Calculated properties

- tetragonal calcium chloride (1 0 1) surface, 10.4 Å thick: HSE mean distance to the nearest neighbour 2.701 Å, distance between the film's outermost nuclei 8.961 Å, shortest distance between two atoms 2.653 Å
- Co4NiAl5 (space group P4/mmm), (110) surface, 4.0 Å film: r²SCAN mean distance to the nearest neighbour 2.441 Å, distance between the film's outermost nuclei 2.157 Å, shortest distance between two atoms 2.437 Å
- Sr2Mn2SnO8 (space group C2/m), (110) surface, 5.2 Å film: HSE mean distance to the nearest neighbour 1.912 Å, distance between the film's outermost nuclei 3.679 Å, shortest distance between two atoms 1.684 Å
- B20 PtAl (space group P213), (001) surface, 4.9 Å film: r²SCAN mean distance to the nearest neighbour 2.502 Å, distance between the film's outermost nuclei 3.090 Å, shortest distance between two atoms 2.480 Å
- Fe2Ga2S5 (space group P63/mmc), sheet, 2 layers: r²SCAN+rVV10 (remark: not the ground state) mean distance to the nearest neighbour 2.316 Å, height between the outermost atoms 26.78 Å, mean spacing of the layers 14.99 Å
- MgGa (space group Cmcm), (110) surface, 11.0 Å film: r²SCAN mean distance to the nearest neighbour 2.610 Å, distance between the film's outermost nuclei 9.073 Å, shortest distance between two atoms 2.483 Å
- ScGaAl (0 1 0) surface (space group #62), 8.1 Å thick: r²SCAN mean distance to the nearest neighbour 2.635 Å, distance between the film's outermost nuclei 6.376 Å, shortest distance between two atoms 2.495 Å
- AgCu5 (space group Cmmm), (010) surface, 5.5 Å film: r²SCAN mean distance to the nearest neighbour 2.608 Å, distance between the film's outermost nuclei 3.699 Å, shortest distance between two atoms 2.608 Å
- Co2Pd3Ni2 (space group R3m), (11-20) surface, 6.5 Å film: GGA-PBEsol mean distance to the nearest neighbour 2.416 Å, distance between the film's outermost nuclei 5.445 Å, shortest distance between two atoms 2.297 Å
- RbInP (space group C2/m), (010) surface, 8.3 Å film: HSE mean distance to the nearest neighbour 2.790 Å, distance between the film's outermost nuclei 7.253 Å, shortest distance between two atoms 2.467 Å
- VTi3C3N (11-20) surface (space group #160), 4.5 Å thick: r²SCAN mean distance to the nearest neighbour 2.036 Å, distance between the film's outermost nuclei 3.116 Å, shortest distance between two atoms 1.972 Å
- Sc4CoCu3 (1 1 0) surface (space group #123), 4.5 Å thick: GGA-PBEsol mean distance to the nearest neighbour 2.500 Å, distance between the film's outermost nuclei 2.404 Å, shortest distance between two atoms 2.415 Å